Simulation summary

We ran r²SCAN on orthorhombic Cs2F4OPo in Cmcm and found that its Cs 5p orbital occupancy per atom is 6.0, its normalized first moment of the occupied Cs 5p projected density of states about the VBM is -5.82 eV, its Po 6p orbital occupancy per atom is 1.7, its normalized first moment of the occupied Po 6p projected density of states about the VBM is -3.43 eV, its O 2p orbital occupancy per atom is 5.0 and its normalized first moment of the occupied O 2p projected density of states about the VBM is -0.48 eV. We ran r²SCAN on Zr2Co3Ge2 in R3m and found that its Zr 4d orbital occupancy per atom is 3.2, its barycentre of the filled part of the Zr 4d band referenced to the Fermi energy is -2.70 eV, its Co 3d orbital occupancy per atom is 7.9, its barycentre of the filled part of the Co 3d band referenced to the Fermi energy is -1.99 eV, its Ge 4s orbital occupancy per atom is 1.4 and its barycentre of the filled part of the Ge 4s band referenced to the Fermi energy is -9.50 eV.